First-principles data

PBEsol on HSE06 geometries gives a zirconium–titanium defect pair (Zr_Hf–Ti_Hf) in orthorhombic hafnia (No. 29) (charge -1, spin 1/2, about C1 symmetry, nucleus: Ti with 7 O at 2.03 to 2.39 Å, part of the defect and with the most spin) (remark: transition-metal guests' couplings missed their lab check; the electron may be partly the host's own; the orbital term is left out, and may be large) a ⁴⁷Ti anisotropic hyperfine coupling b (A∥ = a + 2b) of 15.6 MHz. HSE06 on r²SCAN geometries gives an H atom (neighbours Ga at 1.63 Å (which has 3 O), Ga at 1.82 Å (4 O); nearest O at 2.50 and 2.65 Å) at an O vacancy holding two H (charge +2; as one H on metal and a hydroxyl; the missing O was bonded to 3 Ga and 1 Zn; nearest metals Ga at 1.8 Å, Ga at 2.0 Å, Ga at 2.4 Å, Zn at 2.7 Å and Ga at 3.5 Å) in amorphous In-Ga-Zn-O (In:Ga:Zn = 1:4:1) (remark: such values missed their lab check, which had only other elements; a learned potential made the glass) a ²H quadrupole coupling constant C_Q of 0.086 MHz and an electric-field-gradient (EFG) asymmetry η of 0.20. PBE0-D3(BJ)//ωB97X-D3(BJ) gives the gas-phase dissociation MnCp(CO)2(OH2) → Mn(CO)2(OH2) + Cp (remark: not checked against measurements; the double hybrid and the other functionals disagree) a dissociation energy at 0 K of 3.54 eV. r2SCAN gives a Ga atom (neighbours O at 1.75, 1.81, 1.96 and 2.07 Å; nearest metal Ga at 3.02 Å; 2.22 Å from the defect) at an O vacancy (charge +2; the missing O was bonded to 2 Ga and 2 Zn; nearest metals Ga at 2.2 Å, Ga at 2.4 Å, Zn at 2.5 Å, Zn at 2.8 Å and Ga at 3.4 Å) in Ga-Zn-O in the amorphous phase (Ga:Zn at. ratio 5:1) (remark: not checked against measurements; a learned potential made the glass; without the cell's charged background, about 0.2 eV higher per unit of positive charge; with the core hole its sign may differ) a Ga 1s binding energy shift in the initial-state approximation, relative to the Ga mean in the pristine film of 0.83 eV and an initial-state ΔBE(Ga 1s) vs. the same atom without the defect of 1.25 eV.